hexagonal Nb1 Si2 in P6_222, Fe solute, chemical-potential range limited by precipitation of the pure elements or by vacancies forming spontaneously, without other compounds as competing phases | PBEsol on r²SCAN geometries (remark: the same calculation in r2SCAN missed its lab check; this route is in doubt) | Nb-rich equilibrium activation enthalpy of diffusion via V_Nb, with its most stable site as the zero of energy 9.44 eV | equilibrium E_a for Nb-vacancy-assisted diffusion from the ground-state site, Si-rich 6.45 eV